At the RPBE level, Ga substituting for Al at the Σ9 (221)[1-10] symmetric tilt grain boundary in fcc Al (one Ga atom per 0.48 nm² of boundary, pulled along its normal at 0 K with the lateral lattice held, 80-site bicrystal 5.6 Å across at its narrowest with boundaries 14 Å apart) (remark: not checked against measurements; the clean boundary rearranged before its highest stress; too small to tell from the scatter between runs) shows a segregation-induced change in ideal GB tensile strength relative to the clean GB of -2.5 %.